First-principles data

Task: estimate the DFT-LDA result for Co substituting for B in h-BN [P63/mmc] (1 in 24).
Answer: theoretical energy separation between the highest filled and lowest empty states 0.000 eV

Task: estimate the rSCAN result for Pb substituting for In in ScInS2 [R-3m] (1 in 7).
Answer: theoretical energy separation between the highest filled and lowest empty states 0.000 eV

Q: What does GGA-PBEsol give for neutral v_O (site 1 of 6) in Hf1 O6 Ti2 [#1] (36-atom cell) (remark: doubtful: two programs disagree under PBEsol)?
A: The theoretical energy separation between the highest filled and lowest empty states is 0.109 eV.

Q: What does BEEF-vdW give for Ga substituting for Si in Zn2SnSiAs4 [I-4] (1 in 4)?
A: The theoretical energy separation between the highest filled and lowest empty states is 0.000 eV.